NiPTa4 (space group P4/mcc) by MACE-MPA-0 (machine-learned potential) -> volume 15.6 Å³/atom
SbScTe3 (space group Pnma) by BEEF-vdW -> mean electron effective mass 0.54 m_e
H6NiSr (space group R-3m) by DFT (PBEsol) -> mean electron effective mass 0.40 m_e
BPt (space group R-3m) by r²SCAN+rVV10 -> density of states within about 0.4 eV of the Fermi level 0.208 states/eV per atom
CsF5Pb2 (space group I4/mmm), (100) slab, 7.1 Å film by DFT (PBEsol) (remark: doubtful: the cell's symmetry or starting geometry may have kept it from a lower structure) -> electron affinity 2.25 eV
K2NiCl5 (space group I4mm) by SevenNet-l3i5+D3(BJ) (machine-learned potential) -> volume 26.8 Å³/atom
CrF6Hg (space group R-3), Cd at the Hg position (Cd_Hg), 1 in 4 by revPBE0 (remark: doubtful) -> calculated widest gap near the Fermi level 3.628 eV
AuPd2SbSn (space group P3m1), Ga at the Sn position (Ga_Sn), 1 in 6 by hybrid DFT (HSE06) -> density of states within about 0.4 eV of the Fermi level 0.288 states/eV per atom
MnS4TiV (space group Cm), (010) slab, 8.1 Å film by DFT (r2SCAN) -> net magnetic moment 0.98 μB/atom
Ni2Ti (space group P63/mmc), (10-10) slab, 12.2 Å film by DFT (r2SCAN) -> surface energy 2.37 J/m2
Ca2HfPt7P3 (space group I-4m2), neutral P-on-Pt antisite (site 1 of 4), 26-atom cell by hybrid DFT (HSE06) -> density of states within about 0.4 eV of the Fermi level 0.337 states/eV per atom
Hg2MgTe3 (space group P3m1), Bi at the Te position (Bi_Te) (site 3 of 6), 1 in 18 by DFT (PBEsol) -> substitution energy 1.42 eV